First-principles data

Calculations on CeB2C2 (space group Pbam) with r²SCAN yield an enthalpy of formation of -0.4 eV atom⁻¹.
With r²SCAN, we obtain for GdTa2Ge (space group Cmcm) an enthalpy of formation of -0.5 eV atom⁻¹.
Calculations on CoBa2SbO6 (space group I4/mmm) with r²SCAN yield an enthalpy of formation of -2.2 eV atom⁻¹.
With GGA-PBE, we obtain for rhombohedral FeBiO3 an enthalpy of formation of -1.2 eV atom⁻¹.
Calculations on WSeBr4 (space group P-1) with r2SCAN+rVV10 yield an enthalpy of formation of -0.5 eV atom⁻¹.
With r²SCAN, we obtain for RbLiCl2 (space group Cmcm) an enthalpy of formation of -2.2 eV atom⁻¹.
In experiments on ULi4O5 (I4/m), the formation enthalpy is -2639.4 kJ/mol, or -2.7356 eV/atom (298.15 K, solution calorimetry). Calculations on ULi4O5 (space group I4/m) with r2SCAN+U yield an enthalpy of formation of -2.7 eV atom⁻¹.
Calculations on Sr2N (space group R-3m) with r²SCAN yield an enthalpy of formation of -0.7 eV atom⁻¹.